Within PBEsol on r²SCAN geometries, Ca solute in rhodium silicide (Pnma, no. 62) (element-rich limits at μi = μi(pure element) or where a vacancy formation energy reaches zero, other compounds neglected) (remark: the same calculation in r2SCAN missed its lab check; this route is in doubt) is found to have an equilibrium activation energy for diffusion by the Si vacancy mechanism, relative to its most stable site (Rh-rich limit) of 2.27 eV and an equilibrium activation energy Q for diffusion via Si vacancies in the Si-rich limit, measured from its lowest-energy site of 5.22 eV.

Sb solute in ruthenium monosilicide (Pm-3m, no. 221) (element-rich limits at μi = μi(pure element) or where a vacancy formation energy reaches zero, other compounds neglected) was studied in RPBE on r²SCAN geometries (remark: the same calculation in r2SCAN missed its lab check), where its equilibrium activation energy for diffusion by the Si vacancy mechanism, relative to its most stable site (Ru-rich limit) equals 2.03 eV and its equilibrium activation energy Q for diffusion via Si vacancies in the Si-rich limit, measured from its lowest-energy site equals 2.50 eV.